Simulation summary

Task: estimate the r2SCAN+rVV10 result for Cs1 Se3 Sn1 [#2].
Answer: incompressibility 22 GPa

Task: estimate the DFT-r2SCAN result for N6S5 (pentasulfur hexanitride) [#15].
Answer: incompressibility 8 GPa

Q: What does r2SCAN+rVV10 give for Li1 O4 Sc3 [#139]?
A: The incompressibility is 182 GPa.

Q: What does DFT-r2SCAN give for Sr2Ag2Al [Immm]?
A: The incompressibility is 41 GPa.

Q: What does r2SCAN+rVV10 give for PbCuO2Cl [Cmcm]?
A: The incompressibility is 57 GPa.

Q: What does r2SCAN+D4 give for Cl2 Er2 Sb1 [#164]?
A: The incompressibility is 30 GPa.

Task: estimate the DFT-r2SCAN result for Mg2 Ti1 Zr2 [#139].
Answer: incompressibility 67 GPa

Q: What does r2SCAN+rVV10 give for Ag1 S2 Sc1 [#160]?
A: The incompressibility is 77 GPa.